crystal; case; functional; remark; nuclear quadrupole coupling constant C_Q of ¹⁷O [MHz]; electric field gradient asymmetry parameter
a-InGaZnO₄ cooled at a rate of 270 × 10¹² K/s; "O atom (neighbours Ga at 1.82 Å (which has 4 O), Zn at 1.88 Å (4 O), Zn at 2.14 Å (4 O), In at 2.26 Å (5 O); 2.81 Å from the defect) at an O vacancy holding two H (charge 0; as two H on metals; the missing O was bonded to 2 In and 1 Ga; nearest metals Ga at 1.8 Å, In at 2.3 Å, Zn at 2.8 Å, In at 2.9 Å and Zn at 3.5 Å)"; r²SCAN; "such values missed their lab check; a learned potential made the glass; includes a lasting rearrangement of the glass; the sign means little, as η is near 1"; 2.87; 0.97